Calculated properties

compound	case	functional	remark	result
low-density a-InGaZnO<sub>4</sub> (ρ = 5.24 g/cm³)	Ga atom (bonded to 4 O; 3.61 Å from the defect) at an O vacancy with one H 2.8 Å away (charge -1; as H on metal; the missing O was bonded to 2 Ga and 2 Zn; the metals nearest to the vacant site are Ga at 1.5 Å, Ga at 1.6 Å, Zn at 2.5 Å, Zn at 2.8 Å and Ga at 3.6 Å)	HSE06 on r2SCAN geometries	such values missed their lab check; a learned potential made the glass; metals trap two of the electrons, and in HSE06 such forms are almost never as stable as charge +1	NQCC C_Q for Ga-71 -15.0 MHz
(2×1) Si<sub>0.5</sub>Ge<sub>0.5</sub>(100) with one hydrogen atom chemisorbed on each atom of the surface dimers	etch step (*Ge)(*GeH)(*Si)SiH → the surface without it + SiH2(g) (SiH2 leaving, with its neighbour's H), at the Si that starts bonded to H at 1.49, Si at 2.36, Ge at 2.40 and Ge at 2.45 Å, whose 2.40 Å bond breaks, whose 2.36 Å bond breaks, whose 2.45 Å bond breaks, 1.22 nm² cell	rev-vdW-DF2//r2SCAN+rVV10	r2SCAN+rVV10 missed its lab check on barriers; for the first to leave a perfect terrace; one random arrangement of the alloy; other bonds change too; the products lie above the transition state; the saddle covers only part of the step	effective activation energy E<sub>a</sub>,eff (largest rise from any state to any subsequent state, desorption included) 4.93 eV